{"formula": "a free-standing (111) film of 2 cation layers cut from polar orthorhombic (Pca21) HfO2", "case": "polar axis c, with 4 H2O taken up on each face per 45 Å² cell", "xc": "r2SCAN on r2SCAN+rVV10 geometries", "remark": "the same calculation in r2SCAN+rVV10 missed its lab check; includes the effect of the field from its faces' net charge", "reaction energy per H2O taken up by the bare film (negative if exothermic) [eV]": -1.166}
{"formula": "free-standing cubic (P-43m) ZrO2(111) slab with 5 cation layers", "case": "with 2 × (O replaced by 2 F) on each face per 45 Å² cell", "xc": "PBEsol on r2SCAN+rVV10 geometries", "remark": "not checked against measurements; the film left that phase as it relaxed, and what it became depends on the search; the bare film was held to its symmetry", "total-energy change per oxygen atom of the bare film replaced by 2 F, with uptake of HF and release of H2O (exothermic if negative) [eV]": -2.064}
{"formula": "a free-standing (001) film of 6 cation layers cut from polar orthorhombic (Pca21) Hf0.5Zr0.5O2", "case": "polar axis c, Hf and Zr in alternate planes, with 1 × (OH⁻ added on the positive face and H⁺ added on the negative face) per 26 Å² cell", "xc": "PBEsol on r2SCAN+rVV10 geometries", "remark": "not checked against measurements; rough, as the bare film leaves this phase", "E_ads per charge pair put on the faces of the bare film by taking up H2O (negative if favourable) [eV]": -1.186}